Simulation summary

r2SCAN meta-GGA run on ReSTe (F-43m), +1.5% uniaxial strain along [110] finished: calculated density = 8.758 g/cm3, average nearest-neighbor distance = 2.494 Å, shortest Re–X distance (X in the first shell) = 2.329 Å, longest Re–X distance (X = first-shell neighbor) = 2.332 Å, mean transverse normal strain = -0.359 %
GGA-PBEsol run on MnPd11 (Immm, orthorhombic), opposite spins on successive (110) layers finished: calculated density = 11.73 g/cm3, average nearest-neighbor distance = 2.706 Å
HSE06 hybrid DFT run on Pb3MgSe4 (R-3m, rhombohedral) finished: calculated density = 7.379 g/cm3, average nearest-neighbor distance = 2.969 Å, unit-cell parameter a = 4.228 Å, c-axis lattice parameter = 41.94 Å, mean distance between the magnesium site and the 6 closest atoms = 2.831 Å
GGA-PBEsol run on Li5MnPt6 (Immm, orthorhombic), opposite spins on successive (001) layers finished: calculated density = 12.99 g/cm3, average nearest-neighbor distance = 2.607 Å
r2SCAN meta-GGA run on Zr3CrAl2C2 (P3m1, trigonal) finished: calculated density = 5.212 g/cm3, average nearest-neighbor distance = 2.391 Å, unit-cell parameter a = 3.245 Å, c-axis lattice parameter = 14.10 Å, mean distance between the zirconium site and the 3 closest atoms = 2.284 Å
GGA-PBEsol run on Cd2Mg4Se3Te3 (P3m1, trigonal) finished: calculated density = 4.327 g/cm3, average nearest-neighbor distance = 2.663 Å, unit-cell parameter a = 4.402 Å, c-axis lattice parameter = 21.54 Å, mean distance between the magnesium site and the 4 closest atoms = 2.687 Å
r2SCAN meta-GGA run on CdZn3S3Se (R3m, rhombohedral) finished: calculated density = 5.620 g/cm3, average nearest-neighbor distance = 2.582 Å, unit-cell parameter a = 3.688 Å, c-axis lattice parameter = 36.40 Å, mean distance between the zinc site and the 6 closest atoms = 2.585 Å
r2SCAN meta-GGA run on Pt (Fm-3m), -3.6% uniaxial strain along [001] finished: calculated density = 21.20 g/cm3, average nearest-neighbor distance = 2.763 Å, shortest Pt–X distance (X in the first shell) = 2.763 Å, longest Pt–X distance (X = first-shell neighbor) = 2.835 Å, mean transverse normal strain = 1.672 %; vs expt.: unstrained Pt (native platinum, Fm-3m): density 21.45 g/cm³
r2SCAN meta-GGA run on PbMgSn2S4 (Cmmm, orthorhombic) finished: calculated density = 5.326 g/cm3, average nearest-neighbor distance = 2.783 Å, unit-cell parameter a = 8.141 Å, unit-cell parameter b = 11.42 Å, c-axis lattice parameter = 4.006 Å, mean distance between the sulfur site and the 6 closest atoms = 2.859 Å
HSE06 hybrid DFT run on Ba2AlTaO6 (Fm-3m) finished: calculated density = 7.632 g/cm3, average nearest-neighbor distance = 2.145 Å, unit-cell parameter a = 7.956 Å, mean distance between the aluminum site and the 6 closest atoms = 1.974 Å
r2SCAN meta-GGA run on CdGePSb (P1, triclinic), P1 chemical order, 58% hetero-pairs finished: calculated density = 5.239 g/cm3, average nearest-neighbor distance = 2.482 Å, unit-cell parameter a = 7.203 Å, unit-cell parameter b = 7.208 Å, c-axis lattice parameter = 8.609 Å
r2SCAN meta-GGA run on CoCuAl12 (R-3, rhombohedral) finished: calculated density = 3.571 g/cm3, average nearest-neighbor distance = 2.680 Å, unit-cell parameter a = 7.285 Å, c-axis lattice parameter = 13.54 Å, mean distance between the cobalt site and the 12 closest atoms = 2.702 Å
r2SCAN meta-GGA run on Hf2IrPtCu2Al2 (Fmm2, orthorhombic) finished: calculated density = 12.37 g/cm3, average nearest-neighbor distance = 2.608 Å, unit-cell parameter a = 8.794 Å, unit-cell parameter b = 8.835 Å, c-axis lattice parameter = 12.79 Å
r2SCAN meta-GGA run on TaPd6Ni2 (C2/m, monoclinic) finished: calculated density = 12.16 g/cm3, average nearest-neighbor distance = 2.660 Å, unit-cell parameter a = 8.611 Å, unit-cell parameter b = 3.856 Å, c-axis lattice parameter = 8.116 Å, angle between the a and c axes of the conventional cell = 108.3 degrees
GGA-PBEsol run on indium(I) selenide (C2/m, monoclinic) finished: calculated density = 6.514 g/cm3, average nearest-neighbor distance = 2.814 Å, unit-cell parameter a = 11.88 Å, unit-cell parameter b = 4.348 Å, c-axis lattice parameter = 7.962 Å, angle between the a and c axes of the conventional cell = 130.0 degrees; vs expt.: In2Se (phase not stated): density 6.17 g/cm³
r2SCAN meta-GGA run on Sc6Sn2C (P-3m1, trigonal) finished: calculated density = 4.616 g/cm3, average nearest-neighbor distance = 2.445 Å, unit-cell parameter a = 6.393 Å, c-axis lattice parameter = 5.277 Å, mean distance between the carbon site and the 6 closest atoms = 2.230 Å